crystal & space group & method & remark & result \\
\hline
CsFrKNbO$_{4}$ & I$\bar{4}$ & PET-MAD-S 1.6 (machine-learned potential) & doubtful: the cell and its end members may not have kept one structure & energy relative to the composition-weighted average of FrK$_{2}$NbO$_{4}$ and FrCs$_{2}$NbO$_{4}$ in their I$\bar{4}$2m forms -0.124 meV atom⁻¹ \\
B$_{3}$Fe$_{2}$Ru & R32 & PET-OMat-S (machine-learned potential) & - & bulk modulus 293 GPa \\